Simulation summary

1. I substituting for one Si atom in the first atomic plane of the Si-terminated (10-11) surface of MoSi2 in its hexagonal form, I relaxes off the site: rev-vdW-DF2 height of I relative to the top atomic plane of the clean surface 1.34 Å, deviation of the iodine atom from the regular lattice position 2.11 Å, d_min(I–Si) 2.65 Å, d_min(I–Mo) 2.88 Å, net charge on iodine (Bader partitioning) -0.35 e, maximum host-atom displacement 0.19 Å